Calculated properties

crystal & space group & case & theory & result \\
\hline
CaBe$_2$O$_3$ & #36 & - & a learned potential, harmonic, on a structure that the potential relaxed and DFT didn't & lowest zone-center optical phonon frequency (MLIP, imaginary shown as negative) 160 1/cm; maximum phonon frequency at Γ from a machine-learned interatomic potential (no NAC) 893 1/cm; minimum phonon frequency over cell-doubling q-points with a machine-learned interatomic potential (negative values denote imaginary frequencies) -68 1/cm; wavenumber of the largest imaginary mode from a machine-learned force field (written as negative, 0 if absent) -68 1/cm; maximum phonon frequency (machine-learning potential) 1011 1/cm \\
ZrOTe & #129 & - & PET-OMat, harmonic (on a structure that the potential relaxed and DFT didn't) & lowest zone-center optical phonon frequency (MLIP, imaginary shown as negative) 69 1/cm; maximum phonon frequency at Γ from a machine-learned interatomic potential (no NAC) 515 1/cm; minimum phonon frequency over cell-doubling q-points with a machine-learned interatomic potential (negative values denote imaginary frequencies) 21 1/cm; wavenumber of the largest imaginary mode from a machine-learned force field (written as negative, 0 if absent) 0 1/cm; maximum phonon frequency (machine-learning potential) 555 1/cm; average phonon frequency from a machine-learning interatomic potential 225 1/cm \\
LiCaP & #216 & - & a learned potential, harmonic, on a structure that the potential relaxed and DFT didn't & lowest zone-center optical phonon frequency (MLIP, imaginary shown as negative) 278 1/cm; maximum phonon frequency at Γ from a machine-learned interatomic potential (no NAC) 295 1/cm; minimum phonon frequency over cell-doubling q-points with a machine-learned interatomic potential (negative values denote imaginary frequencies) 90 1/cm; wavenumber of the largest imaginary mode from a machine-learned force field (written as negative, 0 if absent) 0 1/cm; maximum phonon frequency (machine-learning potential) 364 1/cm; average phonon frequency from a machine-learning interatomic potential 232 1/cm \\
LiGdO2 & Pnma & - & a learned potential, harmonic, on a structure that the potential relaxed and DFT didn't & lowest zone-center optical phonon frequency (MLIP, imaginary shown as negative) 55 1/cm; maximum phonon frequency at Γ from a machine-learned interatomic potential (no NAC) 654 1/cm; minimum phonon frequency over cell-doubling q-points with a machine-learned interatomic potential (negative values denote imaginary frequencies) 36 1/cm; wavenumber of the largest imaginary mode from a machine-learned force field (written as negative, 0 if absent) 0 1/cm; maximum phonon frequency (machine-learning potential) 668 1/cm; average phonon frequency from a machine-learning interatomic potential 326 1/cm \\
TlAuS$_2$ & #58 & - & a learned potential, harmonic, on a structure that the potential relaxed and DFT didn't & lowest zone-center optical phonon frequency (MLIP, imaginary shown as negative) -18 1/cm; maximum phonon frequency at Γ from a machine-learned interatomic potential (no NAC) 337 1/cm; minimum phonon frequency over cell-doubling q-points with a machine-learned interatomic potential (negative values denote imaginary frequencies) -10 1/cm; wavenumber of the largest imaginary mode from a machine-learned force field (written as negative, 0 if absent) -18 1/cm; maximum phonon frequency (machine-learning potential) 365 1/cm \\
KOH·2H$_2$O & #99 & - & PET-MAD, harmonic (on a structure that the potential relaxed and DFT didn't) & lowest zone-center optical phonon frequency (MLIP, imaginary shown as negative) 80 1/cm; maximum phonon frequency at Γ from a machine-learned interatomic potential (no NAC) 3846 1/cm; minimum phonon frequency over cell-doubling q-points with a machine-learned interatomic potential (negative values denote imaginary frequencies) 39 1/cm; wavenumber of the largest imaginary mode from a machine-learned force field (written as negative, 0 if absent) 0 1/cm; maximum phonon frequency (machine-learning potential) 3856 1/cm; average phonon frequency from a machine-learning interatomic potential 1046 1/cm \\
Pt6Cu2B & Fm-3m & - & PET-MAD, harmonic (on a structure that the potential relaxed and DFT didn't) & lowest zone-center optical phonon frequency (MLIP, imaginary shown as negative) 36 1/cm; maximum phonon frequency at Γ from a machine-learned interatomic potential (no NAC) 647 1/cm; minimum phonon frequency over cell-doubling q-points with a machine-learned interatomic potential (negative values denote imaginary frequencies) 21 1/cm; wavenumber of the largest imaginary mode from a machine-learned force field (written as negative, 0 if absent) 0 1/cm; maximum phonon frequency (machine-learning potential) 660 1/cm; average phonon frequency from a machine-learning interatomic potential 167 1/cm \\
Ba$_2$ThP$_2$S & #164 & - & PET-MAD, harmonic (on a structure that the potential relaxed and DFT didn't) & lowest zone-center optical phonon frequency (MLIP, imaginary shown as negative) 59 1/cm; maximum phonon frequency at Γ from a machine-learned interatomic potential (no NAC) 266 1/cm; minimum phonon frequency over cell-doubling q-points with a machine-learned interatomic potential (negative values denote imaginary frequencies) 33 1/cm; wavenumber of the largest imaginary mode from a machine-learned force field (written as negative, 0 if absent) 0 1/cm; maximum phonon frequency (machine-learning potential) 266 1/cm; average phonon frequency from a machine-learning interatomic potential 142 1/cm \\
HgCdO$_2$ & #8 & - & PET-MAD, harmonic (on a structure that the potential relaxed and DFT didn't) & lowest zone-center optical phonon frequency (MLIP, imaginary shown as negative) -15 1/cm; maximum phonon frequency at Γ from a machine-learned interatomic potential (no NAC) 721 1/cm; minimum phonon frequency over cell-doubling q-points with a machine-learned interatomic potential (negative values denote imaginary frequencies) -15 1/cm; wavenumber of the largest imaginary mode from a machine-learned force field (written as negative, 0 if absent) -15 1/cm; maximum phonon frequency (machine-learning potential) 721 1/cm \\
RbBaGdH6 & P-6 & - & PET-OMat, harmonic (on a structure that the potential relaxed and DFT didn't) & lowest zone-center optical phonon frequency (MLIP, imaginary shown as negative) 43 1/cm; maximum phonon frequency at Γ from a machine-learned interatomic potential (no NAC) 1221 1/cm; minimum phonon frequency over cell-doubling q-points with a machine-learned interatomic potential (negative values denote imaginary frequencies) 38 1/cm; wavenumber of the largest imaginary mode from a machine-learned force field (written as negative, 0 if absent) 0 1/cm; maximum phonon frequency (machine-learning potential) 1223 1/cm; average phonon frequency from a machine-learning interatomic potential 545 1/cm \\
Ti$_3$O & #182 & - & a learned potential, harmonic, on a structure that the potential relaxed and DFT didn't & lowest zone-center optical phonon frequency (MLIP, imaginary shown as negative) 163 1/cm; maximum phonon frequency at Γ from a machine-learned interatomic potential (no NAC) 556 1/cm; minimum phonon frequency over cell-doubling q-points with a machine-learned interatomic potential (negative values denote imaginary frequencies) 117 1/cm; wavenumber of the largest imaginary mode from a machine-learned force field (written as negative, 0 if absent) 0 1/cm; maximum phonon frequency (machine-learning potential) 556 1/cm; average phonon frequency from a machine-learning interatomic potential 304 1/cm \\
(H$_3$O)Cl$_3$·H$_2$O & #8 & - & PET-MAD, harmonic (on a structure that the potential relaxed and DFT didn't) & lowest zone-center optical phonon frequency (MLIP, imaginary shown as negative) -105 1/cm; maximum phonon frequency at Γ from a machine-learned interatomic potential (no NAC) 3756 1/cm; minimum phonon frequency over cell-doubling q-points with a machine-learned interatomic potential (negative values denote imaginary frequencies) -205 1/cm; wavenumber of the largest imaginary mode from a machine-learned force field (written as negative, 0 if absent) -205 1/cm; maximum phonon frequency (machine-learning potential) 3766 1/cm \\
SbS$_2$ClF$_6$ & #8 & - & PET-MAD, harmonic (on a structure that the potential relaxed and DFT didn't) & lowest zone-center optical phonon frequency (MLIP, imaginary shown as negative) -99 1/cm; maximum phonon frequency at Γ from a machine-learned interatomic potential (no NAC) 782 1/cm; minimum phonon frequency over cell-doubling q-points with a machine-learned interatomic potential (negative values denote imaginary frequencies) -101 1/cm; wavenumber of the largest imaginary mode from a machine-learned force field (written as negative, 0 if absent) -101 1/cm; maximum phonon frequency (machine-learning potential) 789 1/cm \\
Gd$_2$Be$_2$O$_5$ & #15 & - & a learned potential, harmonic, on a structure that the potential relaxed and DFT didn't & lowest zone-center optical phonon frequency (MLIP, imaginary shown as negative) -75 1/cm; maximum phonon frequency at Γ from a machine-learned interatomic potential (no NAC) 876 1/cm; minimum phonon frequency over cell-doubling q-points with a machine-learned interatomic potential (negative values denote imaginary frequencies) -84 1/cm; wavenumber of the largest imaginary mode from a machine-learned force field (written as negative, 0 if absent) -84 1/cm; maximum phonon frequency (machine-learning potential) 924 1/cm \\
ZrCo$_2$Si$_2$ & #139 & - & PET-MAD, harmonic (on a structure that the potential relaxed and DFT didn't) & lowest zone-center optical phonon frequency (MLIP, imaginary shown as negative) 169 1/cm; maximum phonon frequency at Γ from a machine-learned interatomic potential (no NAC) 507 1/cm; minimum phonon frequency over cell-doubling q-points with a machine-learned interatomic potential (negative values denote imaginary frequencies) 120 1/cm; wavenumber of the largest imaginary mode from a machine-learned force field (written as negative, 0 if absent) 0 1/cm; maximum phonon frequency (machine-learning potential) 507 1/cm; average phonon frequency from a machine-learning interatomic potential 278 1/cm \\
Cs$_2$CaFeZr$_2$F$_{14}$ & #38 & element: Fe & PET-OMat, harmonic (on a structure that the potential relaxed and DFT didn't) & lowest zone-center optical phonon frequency (MLIP, imaginary shown as negative) 29 1/cm; maximum phonon frequency at Γ from a machine-learned interatomic potential (no NAC) 566 1/cm; minimum phonon frequency over cell-doubling q-points with a machine-learned interatomic potential (negative values denote imaginary frequencies) -23 1/cm; wavenumber of the largest imaginary mode from a machine-learned force field (written as negative, 0 if absent) -23 1/cm; maximum phonon frequency (machine-learning potential) 576 1/cm \\